Calculated properties

[r²SCAN] LiCuTe (F-43m), (110) surface: ionisation energy = 4.17 eV
[r²SCAN] cubic CoZrF6, (100) slab: ionisation energy = 6.75 eV
[r2SCAN+rVV10] YInTe2 (R-3m), (0001) slab: ionisation energy = 3.88 eV
[r²SCAN] K2ZnSiTe4 (I-42m), (110) slab: ionisation energy = 3.31 eV